DFT results

SiO2 on Si(110), O atom (bonded to 2 Si at 1.64 to 1.66 Å with an angle of 130°; 2.5 Å from the defect's centre; 0.9 Å into the amorphous SiO2 from the interface) at interstitial H (charge +1; 1.2 Å into the Si from the interface) in a stack
functional: DFT-HSE06
remark: one small model of the interface; includes a wider rearrangement of the stack
intrinsic-atomic-orbital (IAO) charge of O (ground state): -0.88 e

amorphous HfO2 film on amorphous In2O3, O atom (bonded to 3 In at 2.05 to 2.12 Å; 4.1 Å into the amorphous In2O3 from the interface) in a stack
functional: DFT-HSE06
remark: one small model of the interface
intrinsic-atomic-orbital (IAO) charge of O (ground state): -0.85 e

SiO2/strained-Si0.75Ge0.25(001) (in-plane lattice constant of Si), O atom (bonded to 2 Si at 1.63 to 1.64 Å with an angle of 134°; 4.0 Å from the defect's centre; 2.5 Å into the amorphous SiO2 from the interface) at an O vacancy (charge 0; 5.6 Å into the amorphous SiO2 from the interface) in a stack
functional: DFT-HSE06
remark: one small model of the interface; the alloy is an ordered stand-in
intrinsic-atomic-orbital (IAO) charge of O (ground state): -0.92 e

HfO2 on SiO2/Si(001), O atom (bonded to 2 Si at 1.61 to 1.64 Å with an angle of 147°; 2.6 Å into the amorphous SiO2 from the Si/SiO2 interface at the channel's lower face) in a stack
functional: DFT-HSE06
remark: one small model of the interface
intrinsic-atomic-orbital (IAO) charge of O (ground state): -0.92 e

amorphous SiO2 with a monoclinic ZrO2(001) overlayer, O atom (bonded to 2 Si at 1.62 Å with an angle of 131°; 6.7 Å into the amorphous SiO2 from the interface) in a stack
functional: DFT-HSE06
remark: one small model of the interface
intrinsic-atomic-orbital (IAO) charge of O (ground state): -0.93 e

SiO2 on the (0001) and (000-1) surfaces of 4H-SiC, O atom (bonded to 1 C at 1.26 Å and 1 Si at 1.77 Å with an angle of 132°; bonded to the added C; 1.9 Å into the amorphous SiO2 from the interface at the C face (000-1) of 4H-SiC) at interstitial C (charge +2; 1.9 Å into the amorphous SiO2 from the interface at the C face (000-1) of 4H-SiC) in a stack
functional: DFT-HSE06
remark: one small model of the interface
intrinsic-atomic-orbital (IAO) charge of O (ground state): -0.45 e

Al2O3 film on the Al0.25Ga0.75N(0001) substrate, O atom (bonded to 4 Al at 1.83 to 2.01 Å; 2.2 Å from the defect's centre; 2.6 Å into the amorphous Al2O3 from the interface at the Ga face (0001) of Al0.25Ga0.75N) at an O vacancy (charge +2; 0.8 Å into the amorphous Al2O3 from the interface at the Ga face (0001) of Al0.25Ga0.75N) in a stack
functional: DFT-HSE06
remark: one small model of the interface; the glass has partly ordered
intrinsic-atomic-orbital (IAO) charge of O (ground state): -0.85 e

HfO2 on (001) silicon, O atom (bonded to 2 Si at 1.62 to 1.70 Å with an angle of 165°; 1.7 Å from the defect's centre; 0.1 Å into the Si from the interface) at a Si dangling bond (backed by two Si and one O) (charge -1; 0.3 Å into the Si from the interface) in a stack
functional: DFT-HSE06
remark: one small model of the interface
intrinsic-atomic-orbital (IAO) charge of O (ground state): -0.91 e

amorphous Al2O3 on amorphous In3GaZn2O8, O atom (bonded to 1 Ga at 1.84 Å, 1 Zn at 2.01 Å and 2 In at 2.24 to 2.30 Å; 4.9 Å into the amorphous In3GaZn2O8 from the interface) in a stack
functional: DFT-HSE06
remark: one small model of the interface
intrinsic-atomic-orbital (IAO) charge of O (ground state): -0.90 e

amorphous Al2O3 film on amorphous InGa3Zn2O8, O atom (bonded to 1 Ga at 1.88 Å, 1 Zn at 1.99 Å and 1 In at 2.17 Å; 4.3 Å into the amorphous InGa3Zn2O8 from the interface) in a stack
functional: DFT-HSE06
remark: one small model of the interface
intrinsic-atomic-orbital (IAO) charge of O (ground state): -0.96 e

a-SiO2/β-Ga2O3(-201), O atom (bonded to 3 Ga at 1.81 to 1.94 Å; 1.7 Å into the β-Ga2O3 from the interface) in a stack
functional: DFT-HSE06
remark: one small model of the interface
intrinsic-atomic-orbital (IAO) charge of O (ground state): -0.79 e

amorphous HfO2 film on amorphous InGaZn4O7, O atom (bonded to 1 Zn at 1.95 Å and 2 Hf at 2.05 to 2.16 Å; 4.1 Å from the defect's centre; at the interface) at an O vacancy with added 2 H (charge +4; 1.2 Å into the amorphous InGaZn4O7 from the interface) in a stack
functional: DFT-HSE06
remark: one small model of the interface; includes a wider rearrangement of the stack; the passivant doesn't stay bonded at the defect
intrinsic-atomic-orbital (IAO) charge of O (ground state): -0.98 e